First-principles data

InAlPAs (Pmm2, #25) by DFT (r2SCAN) → formation energy -0.51 eV atom⁻¹
LuMgSn2 (P4/nmm, #129) by WC → formation energy -0.46 eV atom⁻¹
InGa3S4 (R3m, #160) by r2SCAN+D3(BJ) → formation energy -0.77 eV atom⁻¹
Pt6SiSb (P4/mmm, #123) by BLYP → formation energy -0.10 eV atom⁻¹
AlB5N3P3 (Cm, #8) by DFT (PBEsol) → formation energy -0.38 eV atom⁻¹
MnPtPdCu (F-43m, #216) by DFT (PBEsol) (remark: not the ground state) → formation energy -0.20 eV atom⁻¹
VHfCN (R3m, #160) by rVV10 (remark: doubtful: it includes the strain energy of another functional's geometry) → formation energy -1.02 eV atom⁻¹
Ti2RuNi2Si5 (P4/mmm, #123) by PET-OMat-S (machine-learned potential) → formation energy -0.43 eV atom⁻¹
Ta2W2Ru (I4/mmm, #139) by DFT (r2SCAN) → formation energy -0.24 eV atom⁻¹
Sc4SbTeSeS (P2/m, #10) by hybrid DFT (HSE06) (remark: doubtful: it includes the strain energy of another functional's geometry) → formation energy -1.55 eV atom⁻¹
Zr4GaPbC2 (P-6m2, #187) by DFT (r2SCAN) → formation energy -0.86 eV atom⁻¹
NaHgF3 (R3c) by DFT (r2SCAN) → formation energy -2.14 eV atom⁻¹
AgAlSiTe4 (I-4) by PET-OMAD-S (machine-learned potential) → formation energy -0.18 eV atom⁻¹
LiZrRhSi (F-43m, #216) by DFT-LDA → formation energy -0.87 eV atom⁻¹
Hf2Cu2PbSiAs2 (P-4m2, #115) by DFT (PBEsol) → formation energy -0.35 eV atom⁻¹
K4Sn4As2BiSb (I4mm, #107) by OFR2 (remark: doubtful: it includes the strain energy of another functional's geometry) → formation energy -0.22 eV atom⁻¹